| Formula | Space group | System | Method | Isotropic ¹³C hyperfine coupling constant [MHz] | ¹³C anisotropic hyperfine parameter b (A∥ = a + 2b) [MHz] | net unpaired spin inside the atomic Voronoi polyhedron [electrons] |
|---|---|---|---|---|---|---|
| 4H-SiC | P63mc | interstitial C next to interstitial C, 4H polytype, charge +1, spin 1/2, about Cs symmetry, nucleus: C with 1 C at 1.39 Å and 3 Si at 1.88 to 1.89 Å, 1.39 Å from the atom with the most spin | PBEsol on HSE06 geometries | 0.35 | 9.78 | 0.091 |